| compound | method | remark | result |
|---|---|---|---|
| the reaction CHCHCCHCHO* + O* → CCHCCHCHO* + OH* on Ru(0001) | harmonic transition-state theory on r²SCAN+rVV10//rev-vdW-DF2 | the same calculation in rev-vdW-DF2 missed its lab check on barriers | log10 of the forward rate coefficient in s⁻¹ per surface site at 200 °C, for unit coverages of the reactants -2.6; log10 of the forward rate coefficient in s⁻¹ per surface site at 300 °C, for unit coverages of the reactants 0.3; log10 of the forward rate coefficient in s⁻¹ per surface site at 400 °C, for unit coverages of the reactants 2.3; log10(k_rev/s⁻¹) at 300 °C, per site at unit coverages 4.5 |
| reaction Mo(CH2CHCH2)Cp(CO)* → Mo(CH2CHCH2)(CO)* + (Cp)* on Mo(321) | harmonic transition-state theory on RPBE//rev-vdW-DF2 | the saddle is mainly another motion than the bond's breaking | base-10 logarithm of the forward reaction rate constant in s⁻¹ at 200 °C 11.1; base-10 logarithm of the forward reaction rate constant in s⁻¹ at 300 °C 11.4; base-10 logarithm of the forward reaction rate constant in s⁻¹ at 400 °C 11.6; log10(k_rev/s⁻¹) at 300 °C, per site at unit coverages 2.0 |
| the reaction RhI* → Rh* + I* on Rh(111) | harmonic transition-state theory on optB88-vdW//rev-vdW-DF2 | the same calculation in rev-vdW-DF2 missed its lab check on barriers | base-10 logarithm of the forward reaction rate constant in s⁻¹ at 200 °C 10.6; base-10 logarithm of the forward reaction rate constant in s⁻¹ at 300 °C 10.9; base-10 logarithm of the forward reaction rate constant in s⁻¹ at 400 °C 11.1; log10(k_rev/s⁻¹) at 300 °C, per site at unit coverages 11.3 |